## La on Si's site near the interface of SiO2 on the polar faces of 4H-SiC, 0.9 Å into the 4H-SiC from interface 2, the C face, (000-1), of 4H-SiC against SiO2, at a site bonded to 4 C
HSE06 results
remark: one site in one model; this method missed its lab check
C1̄3 A_iso for the atom with the most unpaired spin in the -2 charge state: 56.5 MHz